Computed values

Formula & Symmetry & Method & Remark & Mixing energy relative to Ca$_{6}$GeO$_{8}$ and Sr$_{6}$GeO$_{8}$ in the Fm-3m structure [meV/atom] \\
\hline
Ca$_{3}$Sr$_{3}$GeO$_{8}$ & C2/m, #12 & r2SCAN+D3(BJ)-ATM & doubtful: it includes the strain energy of another functional's geometry & 33.67 \\